In6GaBi2 in C2/m, (001) surface, 7.9 Å film by r²SCAN+D4+SOC (remark: doubtful: it includes the strain energy of another functional's geometry) => E_surf 0.39 J/m²
ordered Cd0.25Hg0.25Zn0.5Te in Cm, (010)-oriented surface, 6.6 Å thick film by PBEsol => E_surf 0.24 J/m²
Cu4ScY5 in P4/mmm, (110)-oriented surface, 4.8 Å thick film by HSE06 (remark: doubtful: it includes the strain energy of another functional's geometry) => E_surf 1.01 J/m²
ZnCoY2 in Fm-3m, (110)-oriented surface, 4.8 Å thick film by HSE06 (remark: doubtful: it includes the strain energy of another functional's geometry) => E_surf 1.02 J/m²
Pt8Nb in I4/mmm, (001)-oriented surface, 3.9 Å thick film by r²SCAN+SOC (remark: doubtful: it includes the strain energy of another functional's geometry) => E_surf 2.23 J/m²
beta-SnLi, (001)-oriented surface, 4.3 Å thick film by PET-MAD-S 1.6 (machine-learned potential) => E_surf 0.42 J/m²
NaAcTe2 in R-3m, (11-20) surface, 4.7 Å film by HSE06 => E_surf 0.45 J/m²
TlAt in Fm-3m, (001)-oriented surface, 7.0 Å thick film by r²SCAN+rVV10+SOC => E_surf 0.17 J/m²
CoNi3Cu4 in R3m, (11-20) surface, 6.2 Å film by PBEsol => E_surf 2.36 J/m²
Ca2AlTaO6 in P21/c, (010) surface, 5.4 Å film by SevenNet-l3i5 (machine-learned potential) => E_surf 1.08 J/m²
SnAuSb2 in Cmmm, (100)-oriented surface, 11.8 Å thick film by PET-OMat-S (machine-learned potential) => E_surf 0.18 J/m²
PrKTe2 in R-3m, (11-20)-oriented surface, 4.6 Å thick film by PET-OMat-S (machine-learned potential) => E_surf 0.32 J/m²
UAs in Pm-3m, (110)-oriented surface, 7.3 Å thick film by r²SCAN+SOC (remark: doubtful: it includes the strain energy of another functional's geometry) => E_surf 0.90 J/m²
Al3RhRu2 in P4/mmm, (110)-oriented surface, 4.2 Å thick film by PET-OMat-S (machine-learned potential) => E_surf 2.16 J/m²
Cd3PbS4 in Cm, (010)-oriented surface, 8.4 Å thick film by r2SCAN => E_surf 0.35 J/m²
Nb2HfSb in Cmcm, (001)-oriented surface, 7.1 Å thick film by HISS (remark: doubtful: it includes the strain energy of another functional's geometry) => E_surf 2.11 J/m²